Calculated properties

* manganese ruthenium gallium antimonide Mn3RuGaSb5 (P3m1): r2SCAN+rVV10 (remark: the magnetic order is undecided) largest atomic magnetic moment 3.94 μ_B, magnetisation μ_0M 0.60 T, absolute DOS spin polarization at E_F 3 %, ferromagnetic stabilization energy relative to the lowest competing magnetic order 0.0 meV per magnetic atom
* CaTiVCoCu (Cmcm): DFT (r2SCAN) (remark: the magnetic order is undecided) largest atomic magnetic moment 1.33 μ_B, magnetisation μ_0M 0.21 T, absolute DOS spin polarization at E_F 30 %, ferromagnetic stabilization energy relative to the lowest competing magnetic order 3 meV per magnetic atom